Calculated properties

Within PBEsol, cubic perovskite CsF3Hg (+1.2% equibiaxial strain in (001)) is found to have a lowest optical phonon at the zone centre (negative if imaginary) of 54.70 cm⁻¹ and a mean electronic relative permittivity of 3.308. Within PET-MAD-S 1.6 (machine-learned potential), cubic KNbO3 (uniaxial ε_[111] = +2.4%, ε⊥ = 0) is found to have a lowest optical phonon at the zone centre (negative if imaginary) of -244.0 cm⁻¹. Within PET-OMAD-S (machine-learned potential), silver copper chloride (AgCuCl2) (space group #160) (P = 1.5 GPa) is found to have a lowest optical phonon at the zone centre (negative if imaginary) of 18.33 cm⁻¹. Within PET-OMat-S (machine-learned potential), RuNi7Si4 (space group P-3m1) is found to have a lowest optical phonon at the zone centre (negative if imaginary) of 74.24 cm⁻¹. Within Stillinger-Weber (force field), wurtzite SZn (space group #186) (-1% equibiaxial strain in (0001)) is found to have a lowest optical phonon at the zone centre (negative if imaginary) of 84.44 cm⁻¹. Within MACE-MPA-0 (machine-learned potential), Mn2FePtNi12 (space group Pmmm) is found to have a lowest optical phonon at the zone centre (negative if imaginary) of 111.4 cm⁻¹. strontium aluminum zirconium oxide (SrAl2ZrO6) (space group #155) was studied in MACE-MPA-0 (machine-learned potential), where its lowest optical phonon at the zone centre (negative if imaginary) equals -235.9 cm⁻¹. Within PET-MAD-S 1.6 (machine-learned potential), C2HfN3Nb4 (space group #160) is found to have a lowest optical phonon at the zone centre (negative if imaginary) of 83.56 cm⁻¹. cesium oxide (Cs2O) (space group #166) (ε_[1-100] = -3%, uniaxial) was studied in PBE, where its lowest optical phonon at the zone centre (negative if imaginary) equals 46.09 cm⁻¹. Within SevenNet-0 (machine-learned potential), tungsten vanadium silicide (W2VSi6) (space group #69) is found to have a lowest optical phonon at the zone centre (negative if imaginary) of 81.40 cm⁻¹. Within GFN1-xTB (tight binding), ordered Ge0.25Si0.75 (space group #115) ((001) plane strained biaxially by -4.5%, remaining dimensions unchanged) is found to have a lowest optical phonon at the zone centre (negative if imaginary) of 67.21 cm⁻¹. wurtzite InN (ε_[0001] = -1.5%, uniaxial) was studied in LAK, where its lowest optical phonon at the zone centre (negative if imaginary) equals 78.50 cm⁻¹. ordered W0.5Mo0.5Se2 (space group #187) (-0.75% equibiaxial strain in (0001)) was studied in GFN1-xTB (tight binding), where its lowest optical phonon at the zone centre (negative if imaginary) equals 21.20 cm⁻¹. MgAl2 (space group Fd-3m) (+1.5% biaxial strain in the (001) plane, other dimensions held) was studied in MEAM (force field), where its lowest optical phonon at the zone centre (negative if imaginary) equals 124.0 cm⁻¹. Within PBEsol, MgZn2O3 (space group I-4m2) (+2.4% biaxial strain in the (001) plane, other dimensions held) is found to have a lowest optical phonon at the zone centre (negative if imaginary) of 122.5 cm⁻¹. Within Stillinger-Weber (force field), CdHgSTe (space group #156) is found to have a lowest optical phonon at the zone centre (negative if imaginary) of 55.77 cm⁻¹.